Calculated properties

RuO4 (C2/c), +2% biaxial strain in the (001) plane / PET-OMAD-S+D3(BJ) (machine-learned potential) / energy relative to the unstrained cell: 0.832 meV/atom / mean in-plane stress, positive in tension: 0.413 GPa
TiInF6 (R-3m) / HSE06 / volume: 13 Å³ per atom